First-principles data

BaGe3Te4 [Pm], -0.75% biaxial strain in the (100) plane by PBEsol (remark: doubtful: it relaxed to a cell whose proportions differ from the given one's by over 8%) => orientationally averaged effective hole mass (harmonic average) 0.155 m_e, E$_{strained}$ − E$_{unstrained}$ 0.651 meV per atom, mean in-plane stress σ$_{∥}$ (positive = tensile) -0.453 GPa
K3AlF6 [I4/mmm] by rSCAN (remark: doubtful) => orientationally averaged effective hole mass (harmonic average) 6.486 m_e
Zn$_{2}$HgSnS$_{4}$ [I$\bar{4}$2m, no. 121], -1% (001) biaxial strain by PBEsol => orientationally averaged effective hole mass (harmonic average) 1.327 m_e, E$_{strained}$ − E$_{unstrained}$ 0.806 meV per atom, mean in-plane stress σ$_{∥}$ (positive = tensile) -0.499 GPa
Y$_{2}$SrTe$_{4}$ [P2/m, no. 10] by r²SCAN => orientationally averaged effective hole mass (harmonic average) 0.373 m_e, G$_{VRH}$ 21.20 GPa, VRH Young's modulus 52.35 GPa, VRH Poisson's ratio 0.234, longitudinal wave speed c$_{L}$ in a polycrystal 3.513 km/s
K2SeF2Cl4 [I4/mmm] by r²SCAN => orientationally averaged effective hole mass (harmonic average) 1.612 m_e
Ni$_{4}$Zr$_{3}$Sb$_{2}$As$_{2}$ [I$\bar{4}$2m, no. 121] by r²SCAN => orientationally averaged effective hole mass (harmonic average) 1.498 m_e
scheelite-type YVO4 [I41/a], -4.5% uniaxial strain along [001] by PBEsol (remark: doubtful) => orientationally averaged effective hole mass (harmonic average) 2.079 m_e
TlAgNa$_{2}$F$_{6}$ [R3, no. 146], -2% (11$\bar{2}$0) biaxial strain by r²SCAN (remark: doubtful) => orientationally averaged effective hole mass (harmonic average) 8.831 m_e
Zn$_{2}$Be$_{2}$STe$_{3}$ [Pmm2, no. 25] by LDA => orientationally averaged effective hole mass (harmonic average) 0.278 m_e
SnH7N3O3 [P21/c] by rVV10 => orientationally averaged effective hole mass (harmonic average) 2.803 m_e, G$_{VRH}$ 4.97 GPa, VRH Young's modulus 13.35 GPa, VRH Poisson's ratio 0.342
Bi$_{4}$As$_{4}$Se$_{8}$TeS$_{3}$ [Pm, no. 6] by rev-vdW-DF2 (remark: doubtful: the gap is so narrow that the bands may be inverted) => orientationally averaged effective hole mass (harmonic average) 0.236 m_e
CdMgSn$_{2}$Pb$_{2}$S$_{6}$ [C2, no. 5] by PBEsol (remark: doubtful: the gap is so narrow that the bands may be inverted) => orientationally averaged effective hole mass (harmonic average) 0.217 m_e
Rb$_{4}$O$_{8}$ICl$_{3}$ [Imm2, no. 44], uniaxial strain ε = -1% along [010] by r²SCAN => orientationally averaged effective hole mass (harmonic average) 1.737 m_e, E$_{strained}$ − E$_{unstrained}$ 0.233 meV per atom, σ$_{uniaxial}$ (tensile > 0) -0.269 GPa
Sn$_{4}$AtI$_{7}$ [Cm, no. 8], in the Pb$_{4}$AtI$_{7}$ lattice by r²SCAN+rVV10 => orientationally averaged effective hole mass (harmonic average) 1.229 m_e
La3TiO4Cl5 [Pnma], -3% biaxial strain in the (100) plane by PBEsol => orientationally averaged effective hole mass (harmonic average) 0.889 m_e, E$_{strained}$ − E$_{unstrained}$ 14.84 meV per atom, mean in-plane stress σ$_{∥}$ (positive = tensile) -4.364 GPa
C$_{4}$H$_{6}$ [C2/m, no. 12], biaxially strained by -2.25% in the (001) plane, cell otherwise fixed by HISS (remark: doubtful) => orientationally averaged effective hole mass (harmonic average) 1.146 m_e